{"formula": "low-cristobalite SiO2 (101) facet terminated by single silanols at 4.9/nm²", "case": "O atom (in C9H17N2O3Ti; bonded to O and C; accepting an H bond from O) of the adsorbed product of the step O-Ti(C5H5)(NMe2)2* + O3 → O-Ti(NMe2)2(C5H5O3)* (earlier: TiCp(NMe2)3 binds at O-H and loses NMe2 as HNMe2), adsorbate coverage of 0.61 per nm²", "xc": "r2SCAN ΔSCF on r2SCAN+rVV10 geometries", "remark": "not checked against measurements; the product may have lower forms; less sure, as electrons probably drifted into a level that the hole pulls down", "chemical shift ΔE_b of the oxygen 1s binding energy relative to oxygen bonded to oxygen in O3 vapour [eV]": -2.19, "final-state contribution to the O 1s core-level shift relative to O bonded to O in gas-phase O3 [eV]": -1.87}
{"formula": "CH3CH2OH* → CH2CH2OH* + H* on Ru(0001) precovered with 9.8 O/nm²", "case": "supercell area of 1.02 nm²", "xc": "harmonic transition-state theory on RPBE//rev-vdW-DF2", "log₁₀ of the forward rate constant k_f (s⁻¹) at 200 °C": -0.9, "log₁₀ of the forward rate constant k_f (s⁻¹) at 300 °C": 1.3, "log₁₀ of the forward rate constant k_f (s⁻¹) at 400 °C": 2.9, "300 °C reverse rate constant per site at unit coverages, log10(k/s⁻¹)": 11.0}
{"formula": "clean GaAs(001)(2×4)-β2", "case": "reaction Si2H6(g) → SiH3* + SiH3* (dissociative adsorption) at the two atoms of one dimer (bare As and bare As), for a top dimer in a 2.55 nm² periodic cell", "xc": "transition-state theory on rev-vdW-DF2//r2SCAN+rVV10", "remark": "r2SCAN+rVV10 missed its lab check on barriers", "log10 of the number of barrier crossings per second per free site from the gas at 1 Torr, 400 °C": -9.1, "log10 of the number of barrier crossings per second per free site from the gas at 1 Torr, 550 °C": -7.0, "log10 of the number of barrier crossings per second per free site from the gas at 1 Torr, 700 °C": -5.5, "lg(k/s⁻¹), adsorbed state → TS, at 400 °C": -2.0, "lg(k/s⁻¹), adsorbed state → TS, at 550 °C": 0.6, "lg(k/s⁻¹), adsorbed state → TS, at 700 °C": 2.4}
{"formula": "aqueous conversion of [Fe(C8H4O4)(H2O)4]⁺ (octahedral, sextet, ligand bound by 2 carboxyl O) to [Fe(C8H5O4)(OH)(H2O)4]⁺ (octahedral, sextet, ligand bound by 1 carboxyl O, protonated at carboxyl O)", "case": "balanced by liquid water; ligand, in any protonation state: phthalate", "xc": "LC-ωPBE-D3(BJ)/SMD//B3LYP-D4 with no outer waters", "remark": "not checked against measurements", "ΔG° at 25 °C [kJ/mol]": 11.3}